Formula & Case & Method & Remark & Result \\
\hline
solute HfF$_3$-OSi(OH)$_3$ in liquid H2O & initial state, bond at the dash not yet attacked & ωB97M-V/SMD//B3LYP-D4 & - & Hf-O Wiberg bond order (bond to the leaving group) 0.89; IAO net charge q(Hf) of the central atom 2.11 e; leaving-oxygen IAO charge -0.94 e; energy of the highest occupied molecular orbital -11.519 eV; LUMO eigenvalue (state may have diffuse character) 0.431 eV \\
clean tungsten (110) surface & HfCl4 adsorbed on a full inhibitor layer of pentanenitrile (bound by BuCN → C5H8N* + ½ H2; 2.7 per nm²), 1.48 nm² slab cell, gas phase at 10 Pa & transition-state theory on rev-vdW-DF2//r2SCAN+rVV10 & not checked against measurements; it binds more strongly between the inhibitors; rates may be too high at low temperature; with estimated vibrations & log10 of the equilibrium fractional coverage by the intact molecule at 250 °C, ignoring reactions -9.2 \\